| Formula | Symmetry | System | Method | Work function [eV] |
|---|---|---|---|---|
| monoclinic IrGe$_2$(101) | P2/m, no. 10 | - | DFT-r2SCAN | 4.61 |
| MgPt4Sn7 | I-42m | (102) surface | DFT-PBEsol | 4.44 |
| tetragonal ScFePd$_2$(112) | I4/mmm, no. 139 | - | DFT-r2SCAN | 3.91 |
| Y2Ni2Sn | Immm | (112) surface, no spin | DFT-r2SCAN | 3.61 |
| hexagonal Co$_3$Si(10$\bar{1}$0) | P6$_3$/mmc, no. 194 | - | DFT-r2SCAN | 4.73 |
| SrLaHf2N4 | R-3m | (01-15) surface | DFT-r2SCAN | 1.72 |
| orthorhombic Mn$_5$Co$_6$Si(101) | Immm, no. 71 | - | DFT-r2SCAN | 4.26 |
| trigonal PdPtIn$_2$(01$\bar{1}$6) | P$\bar{3}$m1, no. 164 | - | DFT-r2SCAN | 4.48 |